- monoclinic Br1 Ca4 Cl1 H6 (space group C2/m): RPA@r2SCAN energy of mixing from Ca2H3Br and Ca2H3Cl in the P-3m1 structure -4.102 meV/atom